DFT results

Formula & Symmetry & Case & Theory & Remark & Substitution energy [eV] \\
\hline
MgW4Ir5 & P4/mmm & chromium incorporated on the tungsten sublattice (site 1 of 2), 1 in 16 & PET-OMat-S (machine-learned potential) & - & 0.24 \\
HfZr3Sb2P2 & P3m1 & selenium incorporated on the phosphorus sublattice (next to 3 Hf and 3 Zr), 1 in 8 & r²SCAN & - & 0.67 \\
PtSi3As2 & P1 & germanium incorporated on the silicon sublattice (site 1 of 6), 1 in 18 & r²SCAN+SOC & doubtful: it includes the strain energy of another functional's geometry & 0.24 \\
Fr2KAlCl6 & Fm-3m & strontium incorporated on the potassium sublattice, 1 in 4 & PET-MAD-S 1.6 (machine-learned potential) & - & 0.13 \\